Simulation summary

CsCdUI6 (P312, No. 149) / r2SCAN+U shifted to the HSE06 gap / index of refraction at 589 nm for light polarized perpendicular to the c-axis: 2.10 / index of refraction for c-polarized light (589 nm): 1.94